Computed values

| Crystal | Space group | System | lab value | Functional | Remark | Result |
|---|---|---|---|---|---|---|
| Ca6GeN2Se | #65 | - | - | DFT-r2SCAN | - | D_calc 3.22 g/cm3; E_hull (compound itself excluded from the hull) -41 meV/atom; E_coh per atom 4.07 eV atom⁻¹ |
| Ca4SbBr5 | C2/m | - | - | r²SCAN+rVV10 with independent particles and HSE06's gap, at long wavelengths | - | long-wavelength birefringence in the independent-particle approximation 0.065; n(0) (IPA) 2.03 |
| NaBi2InO6 | #146 | - | - | DFT-r2SCAN | - | D_calc 7.83 g/cm3; E_hull (compound itself excluded from the hull) 45 meV/atom; E_coh per atom 3.89 eV atom⁻¹ |
| La4O4SeS | #164 | start: r²SCAN | - | GW (G₀W₀@r²SCAN) | - | calculated bandgap 4.03 eV |
| LaLuCuSbTe2 | #63 | - | - | r²SCAN+rVV10 | - | formation enthalpy -1.22 eV atom⁻¹ |
| TlLuSe2 | #166 | - | - | DFT-HSE06 | - | calculated bandgap 1.46 eV |
| LiCaHg | Pnma | - | - | r²SCAN, from the optical spectrum | - | intraband plasma frequency 4.29 eV |
| LiPSe2 | Pc | - | - | DFT-r2SCAN | - | electron band mass 0.52 m₀ |
| HgI2 | #33 | - | - | r²SCAN+D4 | - | calculated Kane energy EP of the lowest direct interband transition 1.56 eV; calculated absorption onset relative to the band gap 0.05 eV |
| CsClF2 | #123 | - | - | DFT-HSE06 | - | calculated bandgap 4.91 eV |
| K2LaO(AsO4) | #33 | - | - | DFT-r2SCAN | - | formation enthalpy -2.33 eV atom⁻¹ |
| Hg3Nb2O2F8 | Cm | - | - | r²SCAN+rVV10 with independent particles and HSE06's gap, where absorption reaches 1 per μm | by direct transitions alone, 0.14 eV above the indirect gap | absorption onset (α = 1 μm⁻¹) 2.16 eV |
| LaRhSi2 | #63 | - | - | r²SCAN+rVV10 | - | formation enthalpy -1.00 eV atom⁻¹ |
| BaPtSb | #187 | - | - | DFT-r2SCAN | - | logarithmic average phonon frequency ω_log in r2SCAN 7.5 meV; clean-limit London penetration depth (r2SCAN) 59 nm; r2SCAN superconducting coherence length in the clean limit 266 nm; superconducting gap variation over the Fermi surface (r2SCAN) 40 %; λ⟨ω²⟩ (r2SCAN) 56 meV² |
| MgHg2TeO6 | #148 | temperature: 300 | - | Boltzmann equation in PET-MAD, on a structure that the potential relaxed and DFT didn't | - | proportion of lattice thermal conductivity due to interband phonon tunnelling at 300 K (Boltzmann transport, machine-learned interatomic potential) 7 %; four-phonon scattering fraction for heat-carrying phonons at 300 K (BTE, MLIP) 17 %; MLIP-BTE mean free path Λ50 at 50% thermal conductivity accumulation at 300 K 36.1 nm |
| TaSbO4 | #9 | - | - | DFT-r2SCAN | - | static εr 74.2 |
| Ca3AlN3 | P21/c | - | - | DD-r²SCANH | - | minimum direct energy gap less the fundamental gap with the dielectric-dependent hybrid DD-r²SCANH 0.13 eV |
| CaGe(BO3)2 | #148 | - | - | DFT-r2SCAN | - | formation enthalpy -2.60 eV atom⁻¹ |
| BaMgPt2 | #140 | - | - | DFT-r2SCAN | - | D_calc 9.95 g/cm3; E_coh per atom 4.25 eV atom⁻¹; DOS at the Fermi level 0.051 per eV per atom |
| WReB | #69 | - | - | DFT-r2SCAN | - | D_calc 17.78 g/cm3; E_hull (compound itself excluded from the hull) 49 meV/atom; E_coh per atom 7.48 eV atom⁻¹; DOS at the Fermi level 0.56 per eV per atom |
| Ca2YN2 | #164 | - | - | DFT-r2SCAN | - | net magnetic moment μ 0.00 μB per atom |
| Li6Ca2MgO6 | #148 | - | - | DFT-r2SCAN | - | net magnetic moment μ 0.00 μB per atom |
| KZnScTe3 | #38 | - | - | DFT-r2SCAN | - | formation enthalpy -1.15 eV atom⁻¹ |
| KScSeS | #160 | - | - | r²SCAN+rVV10 | - | large-polaron mass m_pol (electrons) 1.028 m₀; Fröhlich αe 1.75; large electron polaron binding energy 67.1 meV; Fröhlich coupling constant for holes 1.60; hole Fröhlich polaron binding energy E_pol 60.7 meV; mean LO-phonon energy ELO 38 meV |
| K2CdSn | Cmcm | temperature: 300 | - | scattering in proportion to the density of states in r²SCAN | - | S (undoped, T = 300 K, τ⁻¹ ∝ DOS) -173 μV/K |
| rutile GeO2 | P42/mnm | - | refractive index = 2.05 (tetragonal, rutile); GeO2 (hexagonal, P3121): size of the birefringence = 0.04 | r²SCAN, of the electrons alone, at long wavelengths | - | refractive index n 2.012; Δn 0.081 |
| Bi2InO4Br | #123 | - | - | DFT-r2SCAN | - | net magnetic moment μ 0.00 μB per atom |
| NbTeI | #160 | - | - | r²SCAN+rVV10 | - | D_calc 6.90 g/cm3; E_hull (compound itself excluded from the hull) 54 meV/atom; E_coh per atom 4.14 eV atom⁻¹ |
| Hg2GeSe4 | #82 | - | - | r²SCAN, of the electrons alone, at long wavelengths | - | Δn 0.113; refractive index n 3.071 |
| KLaO2 | #129 | - | KLaO2 (α-NaFeO2 type, R-3m): density = 4.72 g/cm³ (X-ray density) | DFT-HSE06 | - | calculated smallest direct gap 3.78 eV; D_calc 3.88 g/cm3 |
| ZrCl3 | #12 | - | ZrCl3 (hexagonal): density = 3 g/cm³ | HSE06+D3 | - | calculated smallest direct gap 1.46 eV; D_calc 3.31 g/cm3; E_hull (compound itself excluded from the hull) 6 meV/atom |
| LaScN2 | R-3m | - | - | r²SCAN+rVV10 | - | net magnetic moment μ 0.00 μB per atom |